Computed values

At the r²SCAN level, antipolar orthorhombic (Pbca) ZrO2 with Ca on 3.12% of the cation sites and compensating vacancies on 1.56% of the O sites (clamped to the polar phase's (001) plane at -3% biaxial strain, in its own lowest orientation, one quasi-random Zr31CaO63 cell) (remark: not checked against measurements) shows a pseudocubic short-axis length of 4.924 Å, an intermediate pseudocubic lattice parameter of 5.129 Å and a longest pseudocubic lattice parameter of 5.325 Å.